Crystal	Case	Theory	Remark	EB (bound if positive) relative to 2 separate interstitial H atoms at 3.8 Å in a-HfO2, for EF = E_VBM(a-HfO2) [eV]
O vacancy decorated with 2 H atoms near the amorphous HfO2/amorphous SiO2 interface	2.0 Å into the a-HfO2 from interface 1	DFT-HSE06	one site in one model; the defect moves or rebonds away from this site; a lower structure may be missing; the passivant doesn't stay bonded at the defect; an unsure charge correction; not checked against measurements	-1.90